Calculated properties

| Crystal | Space group | Functional | Elastic stiffness c13 [GPa] | Elastic stiffness c33 [GPa] | Elastic stiffness c44 [GPa] | Poisson's ratio ν_H in the Hill approximation | Longitudinal wave speed c_L in a polycrystal [km/s] | Transverse sound velocity v_t of the polycrystalline aggregate [km/s] |
|---|---|---|---|---|---|---|---|---|
| SrCeO3 | #156 | r2SCAN meta-GGA | 71.24 | 126.8 | 58.92 | 0.364 | 5.105 | 2.359 |